DFT results

| formula | space group | case | functional | surface energy [J/m²] |
|---|---|---|---|---|
| rhombohedral Li$_2$Cu$_3$Ge | R-3m, rhombohedral | (10-11) facet | r²SCAN | 1.10 |